Simulation summary

- hexafluoroacetylacetone (enol) adsorbed on hydroxylated wurtzite ZnO(0001), with 5.6 bridging OH per nm², coverage 0.92 per nm², intact: r2SCAN+rVV10 (remark: the slab has an unscreened polarization field; a bond of the surface opens) shortest bond from adsorbate O to surface Zn 2.18 Å, shortest bond from adsorbate C to surface O 1.35 Å, shortest hydrogen bond (O-H···O, from the adsorbate's H to the acceptor) 1.96 Å, largest change in C-O bond length on adsorption 0.164 Å, largest change in C-C bond length on adsorption 0.144 Å, largest change in C-F bond length on adsorption 0.038 Å